- Zr₈GeSi₇ (P-1): DFT (r2SCAN) magnetic moment 0.00 μB/atom